We ran GGA-PBEsol on B$_4$CaNb (P6/mmm) and found that its DOS near E$_F$ (about ±0.4 eV) is 0.281 states/eV per atom.
We ran GGA-PBEsol on Cu$_4$InNi (P6/mmm) and found that its DOS near E$_F$ (about ±0.4 eV) is 0.441 states/eV per atom and its ω$_{max}$(Γ) of the simulation cell is 253.7 cm-1.
We ran rVV10 on Ge$_2$SSe$_3$ (P-3m1) and found that its DOS near E$_F$ (about ±0.4 eV) is 0.428 states/eV per atom.
We ran r2SCAN+SOC on Pt$_2$Ru (Cmcm) and found that its DOS near E$_F$ (about ±0.4 eV) is 1.369 states/eV per atom.
When Ge$_3$SiTa$_4$Ti$_4$ (Amm2) (+2.4% equibiaxial strain in (100)) is calculated with HSE, the DOS near E$_F$ (about ±0.4 eV) is 0.434 states/eV per atom, the E$_{strain}$ is 23.25 meV/atom and the average of the two in-plane principal stresses (tension taken as positive) is 8.842 GPa.
We ran HSE on AgAu$_5$ (P2/m) and found that its DOS near E$_F$ (about ±0.4 eV) is 0.241 states/eV per atom.
When Cd$_2$CuMgSe$_4$ (I-42m) is calculated with GGA-PBEsol, the DOS near E$_F$ (about ±0.4 eV) is 0.578 states/eV per atom, the Voigt–Reuss–Hill shear modulus is 11.12 GPa, the aggregate Young's modulus Y (VRH) is 31.27 GPa, the elastic constant C$_{11}$ is 64.04 GPa, the elastic constant C$_{12}$ is 50.89 GPa and the elastic constant C$_{13}$ is 51.20 GPa.
We ran DFT-LDA on SnPtS3Te (Cm) and found that its DOS near E$_F$ (about ±0.4 eV) is 0.207 states/eV per atom.